Calculated properties

When cubic Ba2 Pb1 Zn1 [Fm$\bar{3}$m] is calculated with r²SCAN, the D$_{calc}$ is 6.089 g cm⁻³, the mean NN distance is 3.646 angstrom, the lattice constant a is 8.420 angstrom and the average Pb-site bond length (8 nearest neighbors) is 3.646 angstrom.